At the PBEsol level, tetragonal YBi2O4Cl (P4/mmm) (+2.25% biaxial strain in the (110) plane, other dimensions held) shows a static k value of 32.7.